First-principles data

α-cristobalite SiO$_2$(101) with a single-silanol density of 4.9 nm⁻², band of the bend of CH bonded to two C and Hf (mixed with the C-C stretch of CH bonded to two C and Hf; the 4th highest in wavenumber of 6 such; 2 modes per cell) at the reacting site after the step O-Hf(C5H5)(NMe2)2* → O-HfH(C5H5)(NMe2)* + MeN=CH2 (earlier: HfCp(NMe2)3 binds at O-H and loses NMe2 as HNMe2), cell area 1.6 nm² by rev-vdW-DF2 (remark: not checked against measurements; the product may have lower forms) -> IR intensity per cell with the field normal to the surface 6.7 km/mol
Si(100)-(2×1) surface made up of H–Si–Si–NH$_2$ dimers with all NH$_2$ groups on one side of the row, band of the N-H stretch of weakly hydrogen-bonded NH bonded to two Si (one mode per cell) at the reacting site after the step N-H* + SiMe3(NMe2) → N-SiMe3* + HNMe2, cell area 1.2 nm² by GGA-PBEsol (remark: not checked against measurements; the product may have lower forms; rough, from few k-points) -> total in-plane IR intensity per cell (both components added) 1000 km/mol
β-Si$_3$N$_4$(0001) with surface densities of 6.0 nm⁻² for NH$_2$ and 6.0 nm⁻² for NH, band of the antisymmetric C-H stretch of CH3 bonded to N (the higher in wavenumber of 2 such; one mode per cell) at the reacting site after the step N-H* + Hf(NEtMe)4 → N-Hf(NEtMe)3* + HNEtMe, cell area 1.5 nm² by GGA-PBEsol (remark: not checked against measurements; the product may have lower forms) -> IR intensity per cell with the field normal to the surface 0.1 km/mol